Calculated properties

- Al3V (space group I4/mmm, #139), D0_22 structure, 0.2 at.% excess V: r2SCAN + dilute-defect thermodynamics (remark: this method missed its lab check on diffusion in compounds; uses lower magnetic states in which it wasn't relaxed) effective activation energy at 300 °C of diffusion by the V vacancy, formation plus migration (in the basal plane) 6.16 eV, effective activation energy at 300 °C of diffusion by the Al antisite-vacancy pair, formation plus migration (in the basal plane) 9.82 eV, effective activation energy at 300 °C of diffusion by the V antisite-vacancy pair, formation plus migration (in the basal plane) 2.51 eV, effective activation energy at 300 °C of diffusion by the Al interstitial, formation plus migration (in the basal plane) 6.36 eV